Simulation summary

When KZnN (space group P-6m2) is calculated with r2SCAN, the theoretical bandgap is 0.11 eV.